DFT results

| Compound | Symmetry | Case | Theory | Result |
|---|---|---|---|---|
| monoclinic Hf2ZrWC4 (hafnium zirconium tungsten carbide) | C2/m, monoclinic | (100) in-plane biaxial strain of -1.5% | DFT (LDA) | average DOS within approximately ±0.2 eV of the Fermi level 0.296 states/eV per atom |
| monoclinic Ni2Pd2GeSi3 | Pm, monoclinic | - | DFT-r2SCAN | cell length a 5.445 Å; unit-cell edge length b 3.415 Å; c 5.928 Å; mass density 7.340 g/cm³; avg. NN distance rNN 2.362 Å; interaxial angle β in the conventional cell 90.24 deg |